Computed values

Formula, Case, Functional, Remark, Greatest force pulling the departing fragment back [eV/Å], Rise of the departing fragment at the greatest force [Å]
HF-modified (0.7 nm⁻²) reconstructed a-SiO2 surface with OH, "recoil ejection of SiF(OH) from the surface, kick along the outward normal to the group SiF(OH) as a whole, which has 2 Si-O bonds to the surface and whose Si lies 2.58 Å below the highest atom, 1.45 nm² cell at 0 K, one trajectory after a recoil of 15.68 eV, the departing fragment being the kicked atoms with any ligands that hung on them, less any that have broken away", r2SCAN molecular dynamics, a learned potential made the glass, 9.42, 0.91